First-principles data

orthorhombic Ca4H2F2BrCl3 (Fmm2) was studied in r2SCAN+D3(BJ), where its avg. distance from Cl to its 8 NNs equals 3.002 Å.